First-principles data

(11-20)-oriented CoCu$_3$Al$_6$ surface (P3m1), thickness t = 8.1 Å
functional: DFT-PBEsol
work function φ: 4.64 eV

ordered InP$_{0.5}$As$_{0.375}$Sb$_{0.125}$ (P3m1), neutral P-site vacancy (V$_{P}$) (site 3 of 4), calculated in a cell of 48 atoms
functional: hybrid DFT (HSE06)
remark: doubtful
cell spin magnetic moment: 0.500 μB
max. atomic spin moment m$_s$: 0.128 μB